{"compound": "monoclinic HfO2", "space_group": "P21/c", "system": "F on O's site next to Sr on Hf's site, charge 0, spin 1/2, on the O site with 3 Hf at a mean 2.08 Å, about C1 symmetry, nucleus: Sr with 1 F at 2.30 Å and 6 O at 2.31 to 2.47 Å, part of the defect, 2.37 Å from the atom with the most spin", "method": "PBEsol on HSE06 geometries", "remark": "this charge is never the stable one; the isotropic part lacks core polarization", "isotropic ⁸⁷Sr hyperfine coupling constant [MHz]": -14.4, "axial hyperfine constant b(⁸⁷Sr) (with A∥ = a + 2b) [MHz]": -6.03}